Formula; Case; Theory; Remark; E_slab+ads − E_slab − E_ads,free [eV]
SiH₂I₂ on α-cristobalite SiO₂(101) with 4.9 single silanols per nm²; coverage 0.61 per nm², intact; RPBE-D3//r2SCAN+rVV10; the same calculation in r2SCAN+rVV10 missed its lab check; -0.48